Simulation summary

Crystal; System; Functional; Remark; Bulk-referenced out-of-plane strain between cation planes 1 and 2 (labeled from the surface, two-face average) [%]; Bulk-referenced out-of-plane strain between cation planes 2 and 3 (labeled from the surface, two-face average) [%]; Bulk-referenced out-of-plane strain between cation planes 3 and 4 (labeled from the surface, two-face average) [%]; Bulk-referenced out-of-plane strain between cation planes 4 and 5 (labeled from the surface, two-face average) [%]
unsupported (110) nanosheet comprising 8 cationic layers of orthorhombic Pca21-Hf0.5Zr0.5O2; P along c, Hf and Zr ordered on alternate planes, Cl substituted for 1 O per 37 Å² on each face, 2 Cl per O removed; r2SCAN+rVV10; not checked against measurements; -3.8; 1.4; 0.1; -0.1